formula, space group, system, functional, remark, ionization potential (IP) [eV]
Pb₅SSe₂Te₂, No. 12, "(010) surface plane, 6.6 Å film", HSEsol, -, 4.56
MgK₂H₄, No. 139, "(001) surface plane, 20.1 Å film", HSEsol, -, 4.19
VCsSSe₂, No. 2, "(010) surface plane, 6.6 Å film", r2SCAN+rVV10, -, 4.25
Al5PAsSb3, R3m, "(11-20) surface, 6.3 Å film", HSE06, -, 5.49
YS₂ (yttrium disulfide), No. 14, "(001) surface plane, 11.6 Å film", HSE06, -, 5.89
FeSrO₂Cl, No. 12, "(110) surface plane, 10.8 Å film", r2SCAN+rVV10, not the ground state, 4.52
PbLaO₂Cl, No. 11, "(010) surface plane, 8.2 Å film", SCAN, -, 5.28
InSn₂SbSe₅, No. 36, "isolated sheet, 1 layer", rVV10, -, 5.04
CdCaCs₂I₆, -, "(101̄0)-oriented slab, about 7 Å thick, with Cl for the outermost I", rev-vdW-DF2, -, 5.49
ZnB₂C₈N₈ (zinc tetracyanidoborate), -, "point defect Vac_C⁰ (site 2 of 2) in a sheet, 19-atom cell", r²SCAN, doubtful, 8.98
ZnRaPF, No. 129, "(101) surface plane, 7.6 Å film", HSEsol+SOC, -, 4.50
BiTeS, C2/m, "(001) surface, 16.9 Å film", PBEsol, -, 4.40
ordered Cs₀.₈K₀.₂H, -, "(112̄0)-oriented slab, about 9 Å thick (on the ordered crystal's own axes), with Li for the outermost Cs", HSEsol, -, 4.60
ZrSnS4, -, sheet, AM05, -, 6.53
Bi₂Se₃ (dibismuth triselenide), No. 167, "(0001) surface plane, 13.0 Å film", LDA, -, 5.07
BeRb₄P₂, No. 166, "(112̄0) surface plane, 14.4 Å film", sX-LDA, -, 2.64
CrRbSe₂, No. 164, "(112̄0) surface plane, 7.6 Å film", HSEsol, -, 3.97
AlB2P2As, I-4m2, "(100) surface, 3.4 Å film", HSE06, -, 5.50
IrCuK₂H₆, No. 164, "(112̄0) surface plane, 11.3 Å film", PBEsol, -, 3.36
GaBNP, No. 12, "isolated sheet, 5 layers", LDA, -, 5.78
Cs2NaScH6, -, "(110) film, about 9 Å thick, with Br for the outermost H", HSEsol, -, 5.43
ScYN₂, No. 141, "(110) surface plane, 9.9 Å film", r²SCAN, -, 3.22
AlGa₃N₂P₂, No. 160, "(112̄0) surface plane, 7.0 Å film", HSE06, -, 5.80
In2MnTeO8, Cmmm, "(010) surface, 10.4 Å film", r2SCAN+rVV10, -, 7.43